DFT results

Within HISS, an Al dopant on a Ti site in anatase O₂Ti [I4₁/amd, No. 141] (spin-polarized, total moment 2 μB at charge state +1 and 1 μB at charge state 0) (remark: the same atoms are lower as another defect; such values missed their lab check) is found to have an emission linewidth at 0 K for electron capture by the +1 charge state of 0.65 eV.

Within r²SCAN+rVV10 on rescaled r²SCAN geometries, the N interstitial in Al₃Ni₂ [P-3m1, No. 164] (secondary low-energy site, 4-fold Al coordination of N, distorted Ni sublattice, 1.32 Å off the nearest ideal Ni site) (remark: not checked against measurements; the lowest interstitial has a host atom off its site, which may take a high barrier to reach) is found to have an energy relative to r2SCAN's most stable site (N next to 4 Al, host Ni displaced off the lattice sites), without zero-point energy of 0.03 eV.

An O atom (neighbours In at 2.03 Å (which has 5 O), In at 2.04 Å (5 O), In at 2.36 Å (6 O); 3.99 Å from the defect) at an O vacancy (charge 0; the missing O was bonded to 1 In, 1 Ga and 2 Zn; nearest metals In at 1.6 Å, Zn at 1.8 Å, Ga at 2.3 Å, Zn at 2.8 Å and Ga at 3.4 Å) in InGaZnO₄ (amorphous, quench rate = 270 K/ps) was studied in LAK with a full core hole on r²SCAN geometries (remark: such values missed their lab check; a learned potential made the glass), where its change in oxygen K-edge X-ray absorption onset energy from that of the same atom without the defect equals -0.13 eV and its O K-edge XANES centroid shift (same atom, with defect minus without) equals 0.11 eV.

Within r²SCAN+rVV10, polar orthorhombic (Pca21) HfO2 with Y on 12.5% of the cation sites and compensating vacancies on 3.12% of the O sites, with the dopants filling adjacent cation planes in turn, normal to the polar phase's b axis (stress-free, Hf28Y4O62 cell) is found to have a unit-cell parameter a of 5.232 Å, a unit-cell dimension along the b axis of 5.068 Å and a unit-cell edge c of 5.089 Å.

Ga on Hf's site near the interface of amorphous HfO2 on amorphous InGaZnO4 (2.0 Å into the amorphous HfO2 from interface 2, at a site bonded to 6 O) was studied in DFT-HSE06 (remark: one site in one model), where its net magnetic moment (spin only) in charge state +1 equals 0.00 Bohr magnetons, its closest-neighbor bond length of the Ga atom, to O, charge state +1 equals 1.795 Å and its IAO-based partial atomic charge on Ga at total charge +1 equals 1.04 e.

Within r²SCAN+rVV10, a loss peak (mostly the C-H stretch of CH bonded to two C and Ru) in the infrared difference spectrum (after less before, reacting groups only, field normal to the surface, 20 cm-1 line width) of the step O-Ru(C5H5)* + HCOOH → O-Ru(O2CH)* + CpH (earlier: RuCp2 binds at O-H and loses Cp as CpH) on α-cristobalite SiO2(101) with 4.9 single silanols per nm² (1.6 nm² cell) (remark: not checked against measurements; the product may have lower forms) is found to have a loss of infrared intensity per cell, expressed as that of a single line of equal height of 1.9 km/mol.

Within TASK, an O vacancy with added N near the interface of amorphous HfO2 on amorphous InGaZn4O7 (2.7 Å into the amorphous InGaZn4O7 from interface 1) (remark: one site in one model; a metastable level in HSE06; the glass itself may hold the carrier; the defect moves or rebonds away from this site; includes a wider rearrangement of the stack; an unsure charge correction; its depth differs with its charge; the same calculation in HSE06 missed its lab check) is found to have a +4/+3 trap level above the valence band edge of amorphous InGaZn₄O₇ of 1.35 eV and a +3/+2 trap level above the valence band edge of amorphous InGaZn₄O₇ of 1.35 eV.

Within DFT-r2SCAN, a Ga vacancy near the Si₃N₄ interface on both polar faces of Al₀.₂₅Ga₀.₇₅N (3.2 Å deep in Al₀.₂₅Ga₀.₇₅N, measured from interface 1, its cation face (0001) adjoining Si₃N₄) (remark: one site in one model; the same calculation in HSE06 missed its lab check) is found to have an ε(0/-1) − E_VBM, Al₀.₂₅Ga₀.₇₅N of 1.12 eV, an ε(-1/-2) − E_VBM, Al₀.₂₅Ga₀.₇₅N of 1.44 eV and an ε(-2/-3) − E_VBM, Al₀.₂₅Ga₀.₇₅N of 1.90 eV.

Within rev-vdW-DF2, the reaction SiH3CH3* → CH3* + SiH3* on Si-terminated MnP-type RhSi(011) (axes b < a < c) precovered with 4.4 CH2CHCH2 per nm² (1.58 nm² surface supercell) (remark: this method missed its lab check on clean surfaces' barriers; the barrier may be too high, as the path starts above the reactants' lowest state; the layer rearranges into a higher form than its reference, and a lower one may exist) is found to have an energy barrier for the surface reaction from the adsorbed initial state of 4.16 eV and an apparent activation energy relative to the gas-phase reactant of 3.86 eV.

Within PBEsol (partly with r²SCAN force constants) + T-matrix and Boltzmann transport, a B dopant on a Se site in zinc-blende SeZn [F-43m, No. 216] (defect charge -1, spin moment 2 μ_B, concentration 1·10²⁰ cm⁻³, neglecting scattering by free electrons and holes) (remark: the same calculation in r2SCAN missed its lab check on dopants that give free carriers; the defect's scattering is probably a little low; leaves out scattering by the defect's spin or reorientation; from a small supercell, whose images affect the defect strongly) is found to have a mean defect scattering rate of 0.5 THz phonons of 0.079 ns⁻¹, a mean defect scattering rate of 1 THz phonons of 1.8 ns⁻¹, a mean defect scattering rate of 1.5 THz phonons of 19 ns⁻¹, a mean defect scattering rate of 2 THz phonons of 48 ns⁻¹ and a mean defect scattering rate of 3 THz phonons of 46 ns⁻¹.

Within r²SCAN+rVV10, GaMe3 adsorbed on bare β-Si3N4(10-10) (associative (non-dissociative) adsorption at 0.76 nm⁻²) (remark: partly dissociated, with a bond stretched by over 18%; at best metastable, as a reacted form is lower in r2SCAN+rVV10) is found to have a shortest bond from adsorbate C to surface Si of 1.91 Å, a largest adsorption-induced change in Ga-C bond length of 0.512 Å and a largest adsorption-induced change in C-H bond length of 0.017 Å.

Within ωB97X-D3(BJ), the product complex of the gas-phase ligand exchange CoCl2 + SiH2I2 → CoClI + SiH2ClI (quartet) is found to have a relative entropy at 298 K and 1 bar (vs. separated reactants) of -140.1 J/(mol K), a d(Co–I) of the additional bond between the reactants of 2.67 Å, a Mayer bond order (MBO) of the additional Co–I bond linking the reactants of 0.52, a total Hirshfeld charge of the reactant 1 fragment of -0.09 e and a fragment spin population of reactant 1 of 2.77.

Within DFT-r2SCAN, an O atom (bonded to 2 In and 2 Ga at 1.90 to 2.30 Å) in amorphous multicomponent oxide with In, Ga and Zn cations in a mole ratio of 2:3:1 (quenched, defect-free, sample ID 6) (remark: such values missed their lab check; a learned potential made the glass) is found to have a ¹⁷O quadrupolar coupling constant C_Q of 2.97 MHz and a quadrupolar asymmetry of 0.80.

Within DFT-PBEsol, cubic rocksalt (B1) ZnO with lithium and boron substituting 8.33% and 8.33% of the cations, respectively (relaxed lattice parameters and positions (zero stress), one Zn₄₀Li₄B₄O₄₈ SQS, no configurational averaging) (remark: the same calculation in r2SCAN+rVV10 missed its lab check) is found to have a relative energy with respect to the wurtzite phase of 191.7 meV per formula unit.

C on Si's site near the interface of nitrided SiO2 on the polar faces of 4H-SiC (1.1 Å into the 4H-SiC from interface 2, the C face, (000-1), of 4H-SiC against nitrided SiO2, at a site bonded to 2 C + 2 N) was studied in TASK (remark: one site in one model; shallow levels aren't counted; includes a wider rearrangement of the stack; its rebonding leaves an atom further out short of a bond), where its equilibrium defect charge at E_F − E_V = 0, referenced to the 4H-SiC valence band equals 2 e and its stable charge state for E_F at the 4H-SiC conduction band minimum equals -2 e.

An O atom (neighbours Ga at 1.85 Å (which has 4 O), Zn at 1.90 Å (4 O), Ga at 1.94 Å (3 O); 3.09 Å from the defect) at an O vacancy holding one H (charge -1; as H on metal; the missing O was bonded to 1 Ga and 2 Zn; nearest metals Zn at 1.6 Å, Ga at 1.7 Å, Zn at 2.1 Å, Zn at 3.2 Å and Ga at 3.3 Å) in amorphous In-Ga-Zn oxide (In:Ga:Zn = 1:1:2) was studied in LAK on r²SCAN geometries (remark: such values missed their lab check; a learned potential made the glass; it may ionize in a larger cell; metals trap two of the electrons, and in HSE06 such forms are almost never as stable as charge +1), where its ¹⁷O quadrupolar coupling constant C_Q equals 4.89 MHz and its quadrupolar asymmetry equals 0.51.

Ca on Al's site next to Zr on Al's site in wurtzite AlN [P63mc] (charge -1, spin 1/2, about Cs symmetry, nucleus: Al with 4 N at 1.84 to 1.90 Å, 3.21 Å from the atom with the most spin, mean of 2 alike) was studied in PBEsol on HSE06 geometries, where its N↑ − N↓ in the atom's Voronoi cell equals 0.012 electrons.

a bilayer of α-In₂Se₃-type In₂S₃ (fourfold side down) on α-In₂Se₃-type In₂S₃ (fourfold side up) sliding from AcBbA BcCaB to AcBbA CaAbC stacking (ε_xx = ε_yy = -4%, atomic planes listed from the bottom, A/B/C for anions and a/b/c for cations) was studied in DFT (LDA) (remark: the same calculation in r2SCAN+rVV10 missed its lab check; a layer's own planes slip at some shifts, so it may keep its form only by symmetry), where its shear domain wall width (Frenkel-Kontorova model) equals 4.01 nm.

cubic SrTiO₃ (Pm-3m) doped with Ta on 12.5% of the Ti sites (2.1×10²¹ cm⁻³) (periodic charge-neutral doping, pristine r2SCAN lattice constants, SOC not included) was studied in TASK on r²SCAN geometries (remark: not checked against measurements; forms that distort the whole host were lower), where its electron–dopant coupling strength (RMS matrix element × cell volume, Δk = 0.80 Å⁻¹, 0.09 eV from the CB edge) equals 8 eV Å³.

Within r²SCAN+rVV10, a surface Mo atom (bonded to 10 Mo, and to 2 C of the adsorbate; 0.1 Å below the adsorbate-free surface's top heavy atom) beside intact adsorbed Cr(CO)6 on bare Mo(110) (coverage 0.89 per nm²) is found to have a minimum Mo–Mo bond length of 2.65 Å, a largest bonded Mo–Mo distance of 3.21 Å, a d_min(Mo_surf–C_ads) of 2.13 Å and a longest Mo–C(ads) bond length of 2.14 Å.

the HBr/RuO₂(110) adsorption system with a bare substrate (coverage 0.85 per nm², reacted: split into Br (on Ru) and H (on O), 1 Br-H bond opened) was studied in r²SCAN+rVV10 (remark: the slab's magnetism is unchecked; the slab's magnetism is probably much exaggerated), where its shortest bond from adsorbate Br to surface Ru equals 2.47 Å, its shortest bond from adsorbate H to surface O equals 0.98 Å and its shortest H-bond distance r(H···Br), surface O-H donor equals 2.39 Å.

a ligand-exchange intermediate for W(CH₃)F₅(g) + Al(CH₃)₃(g) → W(CH₃)₂F₄(g) + Al(CH₃)₂F(g) (singlet state, after bond formation but before bond cleavage) was studied in ωB97M-V//ωB97X-D3(BJ) (remark: not checked against measurements), where its H_rel (298 K, separated reactants as zero) equals -88.5 kJ mol⁻¹.

Within HISS, O interstitial near the interfaces of HfO₂ on SiO₂ on Si(001) (0.8 Å into Si, measured from interface 1, the upper (001) Si face in contact with SiO₂, 2 Si bonds (q = 0), 2 Si bonds (q = -2)) (remark: one site in one model; shallow levels aren't counted; the defect moves or rebonds away from this site; its depth differs with its charge) is found to have a thermodynamically stable charge state with the Fermi level at the Si valence band maximum of 0.00 e and a defect charge state with the Fermi level at the Si conduction band edge of -2 e.

B hopping between interstitial positions in Mo₃Si [Pm-3n, No. 223] (highest saddle point along the three-dimensional migration path, B adjacent to 1 Si and 4 Mo) was studied in DFT-r2SCAN (remark: rough, from a coarse k-mesh), where its V_rel equals 10.6 Å3.

Within rev-vdW-DF2, the surface reaction CH₂CH(CH₂)O_ads → CH₂CH(CH)O_ads + H_ads on single-crystal Rh(100) (remark: not checked against measurements) is found to have a reaction energy with each species adsorbed separately of 0.12 eV.

An O atom (bonded to 3 In at 2.09 to 2.18 Å) in amorphous In-Ga-Zn oxide (In:Ga:Zn = 10:1:1) (defect-free, quenched sample 6) was studied in HSE06 on r²SCAN geometries (remark: such values missed their lab check; a learned potential made the glass), where its ¹⁷O quadrupolar coupling constant C_Q equals 2.67 MHz.

Within DFT-r2SCAN, an Sc atom inserted into amorphous Si₂N₂O (in charge state +1, mean value across supercells) (remark: a learned potential made the glass; the guest binds to a flaw of the glass in some cells) is found to have a net magnetic moment (spin) before the hop of 0.0 Bohr magnetons, a NN distance of Sc (initial state, IS, of the migration path) of 1.95 Å and a lattice strain energy of the amorphous network before the migration jump of 5.62 eV.

Within HSE06 ΔSCF on r²SCAN geometries, a Ga atom (neighbours O at 1.82, 1.82, 1.88 and 1.91 Å; nearest metal Ga at 2.83 Å; 2.61 Å from the defect) at interstitial H (charge +1; as a hydroxyl; nearest metals Zn at 2.4 Å, Ga at 2.6 Å, In at 2.7 Å, Ga at 2.9 Å and Ga at 3.3 Å) in amorphous In-Ga-Zn oxide (In:Ga:Zn = 1:4:1) (remark: not checked against measurements; a learned potential made the glass; without the cell's charged background, about 0.2 eV higher per unit of positive charge) is found to have a ΔE_B(Ga 2p) with respect to the pristine-film Ga average of 0.36 eV.

A N–In defect pair (Nᵢ–In_Ga) in alpha-GaN (spin-polarized, total moment 1 μB at charge state 0 and 0 μB at charge state -1) was studied in DD-r²SCAN (remark: the pair isn't bound at some charges; such values missed their lab check), where its energy released on relaxing charge state 0 from the equilibrium geometry of charge state -1 to its own equals 0.90 eV, its HR factor, q = 0, starting at the q = -1 geometry equals 26, its accepting-mode phonon energy ħΩ for charge state 0, along the 0/-1 configuration coordinate equals 30 meV, its energy released on relaxing charge state -1 from the equilibrium geometry of charge state 0 to its own equals 0.88 eV, its HR factor, q = -1, starting at the q = 0 geometry equals 23 and its accepting-mode phonon energy ħΩ for charge state -1, along the 0/-1 configuration coordinate equals 35 meV.

Within DFT-HSE06, a Na dopant on an In site in ordered In₀.₂₅Al₀.₇₅As [P-43m, No. 215] (ordered phase of the alloy) is found to have a Na–As nearest-neighbour bond length for charge 0 of 2.71 Å, an off-center displacement of Na (charge state 0) of 0.27 Å, a Na–As nearest-neighbour bond length for charge -1 of 2.67 Å, an off-center displacement of Na (charge state -1) of 0.20 Å, a Na–As nearest-neighbour bond length for charge -2 of 2.65 Å and an off-center displacement of Na (charge state -2) of 0.02 Å.

Within DFT-r2SCAN, a Zn atom (bonded to 3 O; to 4 O without the defect; 3.69 Å from the defect) at an O vacancy holding one H (charge -1; as H on metal; the missing O was bonded to 4 Zn; nearest metals Zn at 1.7 Å, Zn at 1.8 Å, Zn at 2.3 Å, Zn at 3.2 Å and Zn at 3.4 Å) in amorphous In-Zn oxide (In:Zn = 1:2) (remark: such values missed their lab check; a learned potential made the glass; it may ionize in a larger cell; metals trap two of the electrons, and in HSE06 such forms are almost never as stable as charge +1; includes a lasting rearrangement of the glass) is found to have a ⁶⁷Zn C_Q of 44.5 MHz and a quadrupolar asymmetry of 0.26.

Within RPBE//rev-vdW-DF2, CH₂CCH₂ adsorbed on HfN(100) exposing both Hf and N atoms (remark: the same calculation in rev-vdW-DF2 missed its lab check) is found to have a chemisorption or physisorption energy (negative if bound) of -1.26 eV and an energy of formation from CH₄(g) and H₂(g) of 3.59 eV.